Calculated properties

Within DFT (r2SCAN), Ta4Nb3Re in P4/mmm is found to have a D(EF) with spin-orbit interaction of 1.01 per eV per atom. Within DFT (r2SCAN), tetragonal intermetallic LaInSn6 in P4/mmm is found to have a D(EF) with spin-orbit interaction of 0.36 per eV per atom.